Computed values

PBEsol gives Rb2Pt3S4 (Fmmm) (-3% biaxial strain in the (001) plane, other dimensions held) an average electron effective mass of 0.80 m_e.
r2SCAN predicts that FrRb2TaTe4 (P-42c) (P222 order with 33% unlike pairs) has a V/N of 46.4 Å³ per atom.
r2SCAN predicts that CaCu3O4 (Cmmm) has a formation enthalpy of -1.33 eV/atom.
r2SCAN+D3(BJ) gives C5H3I2N (Fmm2) (at 3 GPa) an average electron effective mass of 0.73 m_e.
r2SCAN+rVV10 gives W2Mo2SSe7 (P3m1) (+1% biaxial strain in the (0001) plane) an average electron effective mass of 0.64 m_e.
r2SCAN gives Ti2Si (Cmcm) a calculated band-gap energy of 0.00 eV.
OFR2 gives Sc4FeCo (P4/mmm) a density of electronic states g(E) within roughly 0.2 eV on either side of the Fermi level of 0.499 states/eV per atom, a spin polarization ratio near the Fermi energy of 29.74 % and a largest atomic spin magnetic moment of 0.930 μ_B.
WC predicts that TiHf2VO8 (C222) (+2% biaxial strain in the (100) plane, other dimensions held) has a density of electronic states g(E) within roughly 0.4 eV on either side of the Fermi level of 0.281 states/eV per atom, a spin polarization ratio near the Fermi energy of 95.78 % and a largest atomic spin magnetic moment of 0.945 μ_B.
HISS predicts that TiTa5Ge3 (R3) (+1.6% biaxial strain in the (0001) plane) has a density of electronic states g(E) within roughly 0.2 eV on either side of the Fermi level of 0.338 states/eV per atom, a strain energy per atom of 4.498 meV/atom and a mean in-plane normal stress in the tension-positive convention of 2.644 GPa.
MACE-MPA-0 (machine-learned potential) gives Sc5In3 (I4/mmm) a θ_D from the mean sound velocity of 307.8 K.
HSE06 predicts that La2Lu2Ge2O (I4/mmm) has a V/N of 23.5 Å³ per atom.
PBE0-1/3 gives Ba4Au2SbP (P2/m) (on the lattice of Ba4Au2AsP) (remark: doubtful) a calculated minimum direct energy gap of 1.525 eV.